Computed values

A Zn atom (bonded to 4 O; to 5 O without the defect; 3.81 Å from the defect) at an O vacancy holding two H (charge 0; as two H on metals; the missing O was bonded to 4 Zn; nearest metals Zn at 1.6 Å, Zn at 1.8 Å, Zn at 2.3 Å, Zn at 2.6 Å and Zn at 3.4 Å) in amorphous gallium zinc oxide with an atomic Ga:Zn ratio of 1:2 was studied in DFT (r2SCAN) (remark: such values missed their lab check; a learned potential made the glass), where its ⁶⁷Zn quadrupole coupling constant (C_Q) equals 9.4 MHz and its quadrupole asymmetry parameter η equals 0.86.
Within DFT (r2SCAN), a Zn atom (bonded to 4 O; to 5 O without the defect; 3.29 Å from the defect) at an O vacancy (charge +2; the missing O was bonded to 1 In and 3 Zn; nearest metals Zn at 1.9 Å, Zn at 2.1 Å, In at 2.5 Å, Zn at 2.6 Å and Zn at 3.1 Å) in amorphous In-Ga-Zn-O (In:Ga:Zn = 2:1:3) (remark: such values missed their lab check; a learned potential made the glass) is found to have a ⁶⁷Zn quadrupole coupling constant (C_Q) of -25.0 MHz and a quadrupole asymmetry parameter η of 0.43.
A Zn atom (bonded to 4 O; 3.57 Å from the defect) at interstitial H (charge -1; as a hydroxyl; nearest metals Zn at 2.2 Å, Zn at 2.5 Å, Ga at 2.7 Å, Ga at 2.8 Å and Ga at 3.0 Å) in amorphous gallium zinc oxide with an atomic Ga:Zn ratio of 1:1 was studied in LAK on r2SCAN geometries (remark: such values missed their lab check; a learned potential made the glass; metals trap two of the electrons), where its ⁶⁷Zn quadrupole coupling constant (C_Q) equals 24.0 MHz.
Within HSE06 on r2SCAN geometries, a Zn atom (bonded to 4 O; 2.82 Å from the defect) at interstitial H (charge -1; as a hydroxyl; nearest metals Ga at 2.4 Å, Zn at 2.5 Å, Ga at 2.7 Å, Zn at 2.8 Å and Ga at 2.9 Å) in amorphous gallium zinc oxide with an atomic Ga:Zn ratio of 2:1 (remark: such values missed their lab check; a learned potential made the glass; metals trap two of the electrons; includes a lasting rearrangement of the glass) is found to have a ⁶⁷Zn quadrupole coupling constant (C_Q) of 33.2 MHz.